Within PET-OMat-S (machine-learned potential), orthorhombic CN$_2$Zr$_3$ (No. 71) is found to have a wavenumber of the lowest-lying optical phonon at the Brillouin zone centre (negative if imaginary) of 174.5 cm⁻¹. WMo (Cmmm) was studied in PET-OMat-S (machine-learned potential), where its wavenumber of the lowest-lying optical phonon at the Brillouin zone centre (negative if imaginary) equals 136.4 cm⁻¹. Within CHGNet 0.3.0 (machine-learned potential), an atomically thin sheet of Bi$_2$Se$_2$Te is found to have a wavenumber of the lowest-lying optical phonon at the Brillouin zone centre (negative if imaginary) of 11.34 cm⁻¹. Within DFT (PBEsol), α-Zr (P63/mmc) (-3.6% biaxial strain in the (0001) plane) is found to have a wavenumber of the lowest-lying optical phonon at the Brillouin zone centre (negative if imaginary) of 50.73 cm⁻¹. Within DFT (PBE), cubic Lu$_2$S$_4$Zn (No. 227) is found to have a wavenumber of the lowest-lying optical phonon at the Brillouin zone centre (negative if imaginary) of 49.26 cm⁻¹ and a birefringence (n$_e$ − n$_o$) of 0.000. rhombohedral AlLiO$_2$ (No. 166) was studied in DFT (PBE), where its wavenumber of the lowest-lying optical phonon at the Brillouin zone centre (negative if imaginary) equals -221.9 cm⁻¹, its ⟨ε$_∞$⟩ equals 3.029, its n$_{avg}$ (long-wavelength limit, mean over directions) equals 1.740 and its birefringence (n$_e$ − n$_o$) equals -0.087. When AlLiO2 (phase not stated) is measured, the refractive index is 1.624 (at 589 nm, in the basal plane). Within PET-OMat-S (machine-learned potential), Hf2RhGa (Pmmm) is found to have a wavenumber of the lowest-lying optical phonon at the Brillouin zone centre (negative if imaginary) of 75.38 cm⁻¹. Within SevenNet-l3i5+D3(BJ) (machine-learned potential), ScAlO3 (R3c) is found to have a wavenumber of the lowest-lying optical phonon at the Brillouin zone centre (negative if imaginary) of 235.2 cm⁻¹. rhombohedral AlAsGaSb (No. 160) (under 1 GPa pressure) was studied in DFT (PBE), where its wavenumber of the lowest-lying optical phonon at the Brillouin zone centre (negative if imaginary) equals 54.42 cm⁻¹. calcite-type BO$_3$Sc was studied in r2SCAN meta-GGA, where its wavenumber of the lowest-lying optical phonon at the Brillouin zone centre (negative if imaginary) equals 187.6 cm⁻¹. rhombohedral CCa$_2$O$_6$Si (No. 155) was studied in SevenNet-l3i5 (machine-learned potential), where its wavenumber of the lowest-lying optical phonon at the Brillouin zone centre (negative if imaginary) equals 120.2 cm⁻¹. Within r2SCAN+rVV10, half-Heusler BiNiY (+3% equibiaxial strain in (001)) is found to have a wavenumber of the lowest-lying optical phonon at the Brillouin zone centre (negative if imaginary) of 131.4 cm⁻¹. tetragonal BaClMgP (No. 129) was studied in MACE-MPA-0 (machine-learned potential), where its wavenumber of the lowest-lying optical phonon at the Brillouin zone centre (negative if imaginary) equals 45.63 cm⁻¹. Within PET-OMAD-S (machine-learned potential), hexagonal Na$_2$Nb$_3$S$_6$Te (No. 189) is found to have a wavenumber of the lowest-lying optical phonon at the Brillouin zone centre (negative if imaginary) of 19.28 cm⁻¹. Within MACE-MPA-0 (machine-learned potential), SrPbTiSnS6 (F-43m) is found to have a wavenumber of the lowest-lying optical phonon at the Brillouin zone centre (negative if imaginary) of -148.5 cm⁻¹. LaAu (Cmcm) (at 1 GPa) was studied in DFT (PBEsol), where its wavenumber of the lowest-lying optical phonon at the Brillouin zone centre (negative if imaginary) equals 60.38 cm⁻¹.